Calculated properties

With AM05, we obtain for hafnium zirconium zinc oxide (HfZr2ZnO) [Cmc2_1] a density of states within about 0.4 eV of the Fermi level of 0.680 states/eV per atom.
Calculations on TaAu2 [Cmmm] with r²SCAN yield a density of states within about 0.4 eV of the Fermi level of 0.333 states/eV per atom, a shear modulus (Hill average) of 66.66 GPa, a Young's modulus (Hill average) of 180.7 GPa, a Poisson's ratio (Hill average) of 0.355, a longitudinal speed of sound in a polycrystal of 3.998 km/s and a transverse speed of sound in a polycrystal of 1.894 km/s.
Calculations on Ba8RhAu2Cu [P2/m] with PBEsol yield a density of states within about 0.4 eV of the Fermi level of 0.728 states/eV per atom.
Calculations on a Co substitutional (Co_Sn) in α-elemental tin [Fd-3m] (sublattice concentration 1/32) with HSE12 (remark: doubtful) yield a density of states within about 0.4 eV of the Fermi level of 0.193 states/eV per atom, a spin polarisation near the Fermi level of 27.10 % and a net spin moment of the cell of 2.112 μB.
With HISS, we obtain for Ca2Ni6GeC [R-3m] a density of states within about 0.4 eV of the Fermi level of 0.329 states/eV per atom.
Calculations on A15 Mo3Ge with r²SCAN yield a density of states within about 0.4 eV of the Fermi level of 0.482 states/eV per atom.
Calculations on Ga replacing Ge (Ga_Ge) (site 1 of 3) in yttrium nickel titanium germanide (Y2Ni3TiGe4) [C222] (sublattice concentration 1/12) with MVS yield a density of states within about 0.4 eV of the Fermi level of 0.469 states/eV per atom.
Calculations on zirconium tin silicide (Zr5Sn3Si) [P6_3/mcm] with r²SCAN yield a density of states within about 0.4 eV of the Fermi level of 0.550 states/eV per atom.